Simulation summary

Compound  Case  Theory  Remark  Result
bare MgO(100)  surface Mg atom (bonded to 5 O, and to F of the adsorbate; 0.1 Å above the adsorbate-free surface's top heavy atom) beside reacted NF3 (split into FN (on Mg and O) and 2 × F (on Mg)), coverage 0.71 per nm²  PBEsol ΔSCF on r2SCAN+rVV10 geometries  its lab check passed, but had no case like this; its calibration, in a metal, may not carry over; other products may be lower  Mg 2p3/2 core ionization energy (relative to the vacuum level of the surface with no adsorbate, calibrated using one experimental peak) 53.98 eV
clean NiAl(110)  Mg atom (bonded to 5 C, and to 2 Ni and Al of the surface) of adsorbed MgCp2 (with a ligand detached from its metal), coverage = 1.08/nm2  r2SCAN ΔSCF on r2SCAN+rVV10 geometries  its lab check passed, but had no case like this; partly dissociated, with a bond stretched by over 18%; its calibration, in a metal, may not carry over  binding energy of the Mg 2p3/2 photoemission line (zero at the Fermi level, calibrated using one measured line) 50.42 eV